DFT results

GaSe, free-standing 2D crystal | r²SCAN+D3(BJ) | electron affinity (EA) 3.49 eV
WS$_2$, free-standing 2D crystal | SCAN | electron affinity (EA) 3.98 eV